First-principles data

When a Zn atom (bonded to 4 O and 1 H; to 4 O without the defect; 1.87 Å from the defect) at an O vacancy with one H 2.4 Å away (charge -1; as H on metal; the missing O was bonded to 2 In and 2 Zn; the metals nearest to the vacant site are In at 1.8 Å, Zn at 2.2 Å, In at 2.4 Å, Zn at 2.4 Å and Zn at 3.5 Å) in amorphous indium zinc oxide with an atomic In:Zn ratio of 1:2 is calculated with r2SCAN (remark: not checked against measurements; a learned potential made the glass; it may ionize in a larger cell; metals trap two of the electrons, and in HSE06 such forms are almost never as stable as charge +1; without the cell's charged background, about 0.2 eV higher per unit of positive charge; with the core hole its sign may differ), the initial-state Zn 1s core-level binding energy shift relative to the Zn average in the defect-free film is 0.21 eV and the initial-state zinc 1s core-electron binding energy minus that of the same atom without the defect is -0.16 eV.
We ran r2SCAN on a Zn atom (bonded to 5 O; to 4 O without the defect; 2.41 Å from the defect) at interstitial H (charge +1; as a hydroxyl; nearest metals Zn at 2.4 Å, Zn at 2.4 Å, Zn at 2.5 Å, Zn at 2.8 Å and Zn at 2.8 Å) in amorphous indium zinc oxide with an atomic In:Zn ratio of 1:5 (remark: not checked against measurements; a learned potential made the glass; without the cell's charged background, about 0.2 eV higher per unit of positive charge; with the core hole its sign may differ) and found that its initial-state Zn 1s core-level binding energy shift relative to the Zn average in the defect-free film is -0.06 eV and its initial-state zinc 1s core-electron binding energy minus that of the same atom without the defect is 0.34 eV.
When a Zn atom (bonded to 4 O; 3.66 Å from the defect) at an O vacancy (charge +2; the missing O was bonded to 1 Ga and 3 Zn; nearest metals Zn at 2.0 Å, Zn at 2.1 Å, Zn at 2.1 Å, Ga at 2.5 Å and Zn at 3.2 Å) in amorphous phase of In-Ga-Zn-O with 1:3:6 cation stoichiometry is calculated with r2SCAN (remark: not checked against measurements; a learned potential made the glass; without the cell's charged background, about 0.2 eV higher per unit of positive charge; with the core hole its sign may differ), the initial-state Zn 1s core-level binding energy shift relative to the Zn average in the defect-free film is 0.27 eV and the initial-state zinc 1s core-electron binding energy minus that of the same atom without the defect is -0.10 eV.
We ran r2SCAN on a Zn atom (bonded to 4 O; 3.15 Å from the defect) at an O vacancy (charge 0; the missing O was bonded to 1 Ga and 3 Zn; nearest metals Ga at 1.5 Å, Zn at 1.6 Å, Zn at 2.7 Å, Zn at 2.8 Å and Zn at 3.1 Å) in amorphous gallium zinc oxide with an atomic Ga:Zn ratio of 1:5 (remark: not checked against measurements; a learned potential made the glass; with the core hole its sign may differ) and found that its initial-state Zn 1s core-level binding energy shift relative to the Zn average in the defect-free film is -0.50 eV and its initial-state zinc 1s core-electron binding energy minus that of the same atom without the defect is -0.14 eV.
When a Zn atom (with a share of the trapped electrons; neighbours O at 1.93, 2.04 and 2.05 Å; nearest metal Zn at 2.48 Å; 4.13 Å from the defect) at interstitial H (charge -1; as a hydroxyl; nearest metals Zn at 2.3 Å, Zn at 2.4 Å, Zn at 2.6 Å, Zn at 2.7 Å and Ga at 3.0 Å) in amorphous gallium zinc oxide with an atomic Ga:Zn ratio of 1:2 is calculated with r2SCAN (remark: not checked against measurements; a learned potential made the glass; metals trap two of the electrons, and in HSE06 such forms are almost never as stable as charge +1; includes a lasting rearrangement of the glass; without the cell's charged background, about 0.2 eV higher per unit of positive charge; with the core hole its sign may differ), the initial-state Zn 1s core-level binding energy shift relative to the Zn average in the defect-free film is 0.25 eV and the initial-state zinc 1s core-electron binding energy minus that of the same atom without the defect is 0.80 eV.
We ran r2SCAN on a Zn atom (bonded to 5 O; 3.85 Å from the defect) at an O vacancy holding two H (charge +2; as one H on metal and a hydroxyl; the missing O was bonded to 4 In; nearest metals In at 1.9 Å, In at 2.0 Å, In at 2.4 Å, In at 2.6 Å and In at 3.3 Å) in amorphous indium zinc oxide with an atomic In:Zn ratio of 2:1 (remark: not checked against measurements; a learned potential made the glass; includes a lasting rearrangement of the glass; without the cell's charged background, about 0.2 eV higher per unit of positive charge; with the core hole its sign may differ) and found that its initial-state Zn 1s core-level binding energy shift relative to the Zn average in the defect-free film is -0.35 eV and its initial-state zinc 1s core-electron binding energy minus that of the same atom without the defect is 0.22 eV.
We ran r2SCAN on a Zn atom (bonded to 4 O; 3.82 Å from the defect) at interstitial H (charge -1; as H on metal; nearest metals Zn at 1.7 Å, Zn at 1.7 Å, Zn at 2.6 Å, Zn at 2.7 Å and Zn at 3.0 Å) in amorphous phase of In-Ga-Zn-O with 2:1:3 cation stoichiometry (remark: not checked against measurements; a learned potential made the glass; usually not the lowest form at this charge; includes a lasting rearrangement of the glass; without the cell's charged background, about 0.2 eV higher per unit of positive charge; with the core hole its sign may differ) and found that its initial-state Zn 1s core-level binding energy shift relative to the Zn average in the defect-free film is -0.12 eV and its initial-state zinc 1s core-electron binding energy minus that of the same atom without the defect is 0.07 eV.
When a Zn atom (bonded to 4 O; 3.61 Å from the defect) at interstitial H (charge -1; as H on metal; nearest metals Zn at 1.7 Å, In at 1.9 Å, Zn at 2.2 Å, Zn at 3.3 Å and In at 3.5 Å) in amorphous phase of In-Ga-Zn-O with 5:1:6 cation stoichiometry is calculated with r2SCAN (remark: not checked against measurements; a learned potential made the glass; usually not the lowest form at this charge; without the cell's charged background, about 0.2 eV higher per unit of positive charge; with the core hole its sign may differ), the initial-state Zn 1s core-level binding energy shift relative to the Zn average in the defect-free film is -0.26 eV and the initial-state zinc 1s core-electron binding energy minus that of the same atom without the defect is -0.39 eV.
We ran r2SCAN on a Zn atom (bonded to 5 O; to 4 O without the defect; 2.55 Å from the defect) at interstitial H (charge -1; as a hydroxyl; nearest metals Zn at 2.3 Å, Zn at 2.5 Å, Zn at 2.5 Å, Zn at 2.6 Å and Zn at 2.9 Å) in amorphous phase of In-Ga-Zn-O with 1:1:4 cation stoichiometry (remark: not checked against measurements; a learned potential made the glass; metals trap two of the electrons, and in HSE06 such forms are almost never as stable as charge +1; includes a lasting rearrangement of the glass; without the cell's charged background, about 0.2 eV higher per unit of positive charge; with the core hole its sign may differ) and found that its initial-state Zn 1s core-level binding energy shift relative to the Zn average in the defect-free film is 0.07 eV and its initial-state zinc 1s core-electron binding energy minus that of the same atom without the defect is -0.16 eV.